DFT results

At the DFT-r2SCAN level, Tc2 Ti1 V1 (Fm-3m, cubic) shows a 300 K resistivity of 8-nm-wide square nanowires calculated with the r²SCAN functional of 18.2 micro-ohm cm. At the DFT-HSE06 level, orthorhombic GeTe (carriers: electrons) shows a smallest principal electron effective mass (HSE06) of 0.12 mₑ, a HSE06 electron effective mass along the heaviest direction of 0.29 mₑ, an assured conduction-band density of states effective mass at the HSE06 level of 0.46 mₑ, a HSE06 Fermi surface complexity factor for electrons of 4.6, an assured electron complexity factor (HSE06) of 2.6 and a minimum vertical separation between the two lowest conduction bands near the CBM (HSE06) of 0.00 eV. According to DFT-r2SCAN, K4Ag2InAlAs4 (C2/m) has a net magnetic moment μ of 0.0 Bohr magnetons per atom. At the DFT-r2SCAN level, Li7 Nb8 O24 (P1, triclinic) (remark: the magnetic order is undecided) shows a net magnetic moment μ of 0.0 Bohr magnetons per atom. According to r²SCAN+rVV10, Ag1 As6 Li1 Si3 Sn2 (I222, orthorhombic) has a ΔEf of -0.2 eV/atom. According to G0W0@r²SCAN, Ba4 Bi2 O12 Ta1 Y1 (Cm, monoclinic) has a calculated minimum direct G0W0 band gap without excitonic effects of 2.83 eV. At the DFT-r2SCAN level, S1 Se1 Y1 (P2_1/c, monoclinic) shows a volume of 22 Å^3/atom. According to r²SCAN+rVV10, the (311) surface of Pb2Se5 (C2) has a surface energy per unit area of 0.3 J/m2. According to DFT-r2SCAN, Cs1 Hg1 Sc1 Te3 (Cmcm, orthorhombic) has a net magnetic moment μ of 0.0 Bohr magnetons per atom. According to BSE on r²SCAN, F10 Hf2 K4 O2 (C2/m, monoclinic) has a X-ray linear dichroism (XLD) at the oxygen K edge of 17.84 Mb and an E_CBM − E_peak for the first O K-edge XANES peak (BSE) of 6.8 eV. At the DFT-PBEsol level, B6 Sc2 Zn1 (P6/mmm, hexagonal) shows a volume of 9 Å^3/atom. At the r²SCAN+rVV10 level, Pd1 Sc4 (I4/mmm, tetragonal) shows a crystallographic density Dx of 4.31 g cm⁻³, an energy relative to competing phases of 71 meV per atom, an atomization energy per atom of 4.58 eV/atom and a Fermi-level density of states of 0.62 per eV per atom. At the DFT-r2SCAN level, Be3 Cu12 Si4 (I-43d, cubic) shows a spin polarization P of the electric current (P < 0 for minority spin) of 0.00 %, a lowest plasma frequency ωp along any direction of 3.77 eV, an intraband plasma frequency maximised over crystal directions of 3.77 eV, a bulk resistivity times mean free path, ρ0λ of 23.4 10⁻¹⁶ Ω m², a best-axis resistivity scaling figure of merit ρ0 × λ of 23.4 10⁻¹⁶ Ω m² and a resistivity × electron MFP, worst axis of 23.4 10⁻¹⁶ Ω m². At the HSEsol level, Al3 As3 Be1 S1 (Pmn2_1, orthorhombic) shows a volume of 20 Å^3/atom. At the r²SCAN+rVV10 level, Nd1 O3 Sr2 (Immm, orthorhombic) shows a lowest of the three principal plasma energies of 4.13 eV, a ratio of the second-largest to the largest principal plasma energy of 0.98, a flat-surface absorptance averaged over the solar spectrum of 39 %, a light transmittance τv of a layer of thickness 10 nm under daylight illumination of 92 %, a negative of the ratio of the real to the imaginary part of the permittivity at 633 nm of 1.72 and a R at 633 nm of 64 %. According to DFT-r2SCAN, K2 O6 Te1 Ti1 (Fm-3m, cubic) has an electron density-of-states effective mass of 0.92 mₑ, a valence-band DOS effective mass of 7.03 mₑ, a minimum interband spacing to the next-higher band over near-edge electron states of 0.83 eV, a lightest principal electron mass of 0.45 mₑ, an electron effective mass in the heaviest direction of 0.45 mₑ and an energy of the lowest opposite-spin conduction state above the conduction band minimum of 0.00 eV. At the DFT-r2SCAN level, Au3 Sb4 Sc3 (I-43d, cubic) shows a volume of 22 Å^3/atom. According to Boltzmann equation in r²SCAN+rVV10, AlSiP (Pmn21) has a fraction of the phonon thermal conductivity carried by interband tunneling at 300 K (r2SCAN BTE) of 0.54 %, a ratio of maximum to minimum directional lattice thermal conductivity at 300 K from the Boltzmann transport equation with the r2SCAN functional of 1.14, a smallest eigenvalue of the κL tensor at 300 K (r2SCAN-BTE) of 75.77 W/m·K, an average frequency-normalised phonon linewidth at 300 K (Boltzmann transport, r2SCAN) of 0.32 %, a Tr(κL)/3 at 300 K from DFT (r2SCAN) and the Boltzmann transport equation of 80.99 W/m·K and an average κ_lat (r2SCAN+vdW, 300 K, grain size 20 nm) of 11.41 W/m·K. At the DFT-r2SCAN level, the (100) surface of Li2Rh3Si5 (Ibam) shows an electron work function of 3.7 eV. At the Ziman's formula (on r²SCAN's electron-phonon coupling, with PBEsol's spin-orbit correction) level, HfTi2B6 (P6/mmm) (spin-orbit: if heavy) shows a phonon-limited TCR at 300 K (r2SCAN, including any SOC correction) of 0.539 % per K. At the the Boltzmann equation for a metal (on r²SCAN's electron-phonon coupling, with PBEsol's spin-orbit correction) level, Ir1 Rh1 Sc2 (P4/mmm, tetragonal) (spin-orbit: if heavy) shows a phonon contribution to the electrical resistivity at 300 K at the r2SCAN level, with any spin-orbit coupling (SOC) correction included of 4.81 micro-ohm cm, a lowest principal value of ρe-ph at 300 K from r2SCAN with any correction for spin-orbit interaction of 4.78 micro-ohm cm, a r2SCAN electrical resistivity anisotropy ratio (max/min, including any SOC correction) of 1.02, an electron MFP at 300 K (r²SCAN, incl. SOC correction if any) of 54.9 nm, a Drude relaxation time at 300 K (r2SCAN, with any spin-orbit correction) of 75.3 fs and a r2SCAN resistivity of a square wire of width 8 nm at 300 K, including any spin-orbit correction of 28.9 micro-ohm cm. According to r²SCAN with independent particles and HSE06's gap, where absorption reaches 1 per μm, Ag7HgZrNb7O24 (R3) (gap: HSE06, wavelength: 589, thickness: 500) (remark: by direct transitions alone, 0.24 eV above the indirect gap) has an optical absorption edge taken at α = 1 μm⁻¹ of 3.62 eV. At the r²SCAN+rVV10 level, Ag2 Br6 Cd4 I18 Mg7 (2-1-11) (P312, trigonal) shows a surface energy per unit area of 0.2 J/m2. At the r²SCAN+rVV10 level, Bi1 Li1 Se2 (I4_1/amd, tetragonal) shows a crystallographic density Dx of 6.45 g cm⁻³, an energy relative to competing phases of 27 meV per atom and an atomization energy per atom of 3.19 eV/atom.